DFT results

Ti2N (space group P42/mnm), lanthanum diffusing by the vacancy mechanism, substitutional on the Ti site, paired with V_Ti by r²SCAN => La magnetic moment in the lowest-energy configuration 0 μ_B, ground-state relaxation volume 4.7 Å^3, minimum La-N distance in the ground state 2.53 Å, minimum La-Ti distance in the ground state 2.72 Å